Calculated properties

| Crystal | Space group | Case | Functional | Result |
|---|---|---|---|---|
| Ag$_{3}$Te (silver telluride) | I4/mmm | (100) face, thickness t = 8.5 Å | EV93 | computed band gap E$_{g}$ 0.0 eV |
| TiCu6Al6 | C2/m | neutral C interstitial, 26-atom cell | SOGGA11 | mean density of states in a window of roughly ±0.4 eV centred on E$_{F}$ 0.318 states/eV per atom |